Calculations on an N atom (bonded to 3 Si of the surface) of reacted NF3 (split into N (on Si) and 3 × F (on Si)) on Si(100)-(2×1) with one OH and one H coadsorbed on each dimer in a non-alternating arrangement along the row (coverage 0.85 per nm²) with PBEsol ΔSCF on r²SCAN+rVV10 geometries (remark: not checked against measurements; other products may be lower) yield a N 1s binding energy shift relative to N bonded to 3 F in gas-phase NF$_3$ of -12.53 eV.
With PBEsol ΔSCF on r²SCAN+rVV10 geometries, we obtain for an O atom (in C12H27HfO3; bonded to C and Hf; accepting an H bond from O; O-C 1.42 Å, O-Hf 2.00 Å; one of 2 alike) of the adsorbed product of the step O-H* + Hf(OtBu)4 → O-Hf(OtBu)3* + tBuOH on hydroxylated α-Al2O3(0001), with 15.3 bridging OH per nm² (coverage 0.73 per nm²) (remark: not checked against measurements; the product may have lower forms) a core-level O 1s binding-energy shift (relative to O bonded to C and Hf in gaseous Hf(OtBu)4) of -1.46 eV.